DFT results

Task: estimate the r²SCAN result for HfIr2In in I4/mmm, No. 139.
Answer: cell parameter a 4.316 Å and lattice parameter c 7.237 Å